Measurements on BN (hBN, P63/mmc) at ambient pressure find an exciton binding energy of 149 meV (single crystal, optical absorption and cathodoluminescence). Measurements on BN (zincblende, F-43m) at ambient pressure find a refractive index of 2.117 (visible range). Within HSE06+BSE, r-BN [R3m] (at 4 GPa) is found to have a binding energy of the lowest zero-momentum exciton of 0.735 eV, an energy of the first bright exciton of 5.314 eV and a 589 nm refractive index with excitonic contributions included of 2.246.

Within HSE06+BSE, orthorhombic Ga4S4TeSe [Imm2] is found to have a binding energy of the lowest zero-momentum exciton of 0.365 eV and a 589 nm refractive index with excitonic contributions included of 2.628.

ZrGe2O6 [P-31m] was studied in HSE06+BSE, where its binding energy of the lowest zero-momentum exciton equals 0.751 eV, its energy of the first bright exciton equals 4.799 eV and its 589 nm refractive index with excitonic contributions included equals 2.044.

rhombohedral LiMgN3O6 [R3m] was studied in HSE06+BSE, where its binding energy of the lowest zero-momentum exciton equals 3.504 eV and its energy of the first bright exciton equals 3.020 eV.

SrZnB2O5 [C2] was studied in G0W0+BSE, where its binding energy of the lowest zero-momentum exciton equals 0.933 eV, its energy of the first bright exciton equals 5.869 eV and its 589 nm refractive index with excitonic contributions included equals 1.707.

cubic calcium hexafluorozirconate [Fm-3m] (+2.4% equibiaxial strain in (001)) was studied in HSE06+BSE, where its binding energy of the lowest zero-momentum exciton equals 3.710 eV, its energy of the first bright exciton equals 6.305 eV and its 589 nm refractive index with excitonic contributions included equals 1.458.

Within HSE06+BSE, zircon-type hafnium silicate (10 GPa) is found to have a binding energy of the lowest zero-momentum exciton of 1.005 eV, an energy of the first bright exciton of 6.467 eV and a 589 nm refractive index with excitonic contributions included of 2.053.

tetragonal Na2TlNbO4 [I-42m] (-3% equibiaxial strain in (001)) was studied in HSE06+BSE, where its binding energy of the lowest zero-momentum exciton equals 0.566 eV, its energy of the first bright exciton equals 3.973 eV and its 589 nm refractive index with excitonic contributions included equals 2.191.